At the r²SCAN level, a Zn atom (bonded to 4 O at 1.89 to 2.19 Å) in amorphous InGaZnO4 cooled from the melt at 3 K/ps (defect-free, quenched sample 3) (remark: such values missed their lab check; a learned potential made the glass) shows a ⁶⁷Zn quadrupole coupling constant (C_Q) of 29.0 MHz and an asymmetry parameter η of the electric field gradient tensor of 0.22.